[PBE+D3(BJ)] PdS₂ (palladium disulfide) [Pbca], ε_biax = +2% in the (001) plane, all other strains zero: avg. NN distance rNN = 2.178 angstrom, distance from palladium to the closest atom in its first coordination shell = 2.367 angstrom, maximum first-shell bond length around palladium = 2.370 angstrom
[PBE+D3(BJ)] SnPbO₂ [P4mm], ε_biax = -4.5% in the (001) plane, all other strains zero: avg. NN distance rNN = 2.204 angstrom, distance from tin to the closest atom in its first coordination shell = 2.163 angstrom, maximum first-shell bond length around tin = 2.163 angstrom
[DFT-PBE] ScAlB2N4 [Pm], on the lattice of GaAlB2N4: avg. NN distance rNN = 1.631 angstrom, mean distance d_avg of the 4 nearest atoms from the Sc site = 1.962 angstrom
[DFT-PBE] Sb₂S₃ (antimony sulfide), nanosheet: avg. NN distance rNN = 2.725 angstrom, vertical distance between the top and bottom atoms = 6.512 angstrom, a = 3.921 angstrom, mean distance d_avg of the 6 nearest atoms from the Sb site = 2.793 angstrom
[DFT-PBEsol] Ag₃Cu₃Sn₂ [Pm], ε_biax = +1.5% in the (001) plane, all other strains zero: avg. NN distance rNN = 2.701 angstrom, distance from tin to the closest atom in its first coordination shell = 2.705 angstrom, maximum first-shell bond length around tin = 3.278 angstrom
[DFT-PBE] In2Sn5 [C2/m], +2% uniaxial strain along [100], other dimensions held: avg. NN distance rNN = 3.271 angstrom, distance from indium to the closest atom in its first coordination shell = 3.287 angstrom, maximum first-shell bond length around indium = 3.957 angstrom
[DFT-PBEsol] NiBi (nickel bismuthide) [P6₃/mmc], constrained to the NiSb lattice: avg. NN distance rNN = 2.565 angstrom, mean distance d_avg of the 6 nearest atoms from the Bi site = 2.591 angstrom
[DFT-PBE] ordered InTe₀.₅S₀.₅ [Ima2], [100], [010] shear strain component = +6.75% (remark: doubtful): avg. NN distance rNN = 2.821 angstrom, distance from tellurium to the closest atom in its first coordination shell = 2.837 angstrom, maximum first-shell bond length around tellurium = 2.845 angstrom
[DFT-PBE] AgCl (silver(I) chloride) [Fm3̄m], constrained to the AgBr lattice: avg. NN distance rNN = 2.919 angstrom, mean distance d_avg of the 6 nearest atoms from the Cl site = 2.919 angstrom
[DFT-PBEsol] ordered HgSe₀.₂₅Te₀.₇₅ [P3m1], constrained to the Cd₄SeTe₃ lattice: avg. NN distance rNN = 2.747 angstrom, mean distance d_avg of the 4 nearest atoms from the Hg site = 2.770 angstrom
[DFT-PBE] CoPd [P6̄m2], constrained to the CoAg lattice: avg. NN distance rNN = 2.719 angstrom, mean distance d_avg of the 12 nearest atoms from the Pd site = 2.748 angstrom
[DFT-PBEsol] CuGaS₂ (copper gallium disulfide) [P3m1], ε_biax = +2% in the (0001) plane, all other strains zero (remark: doubtful): avg. NN distance rNN = 2.276 angstrom, distance from sulfur to the closest atom in its first coordination shell = 2.244 angstrom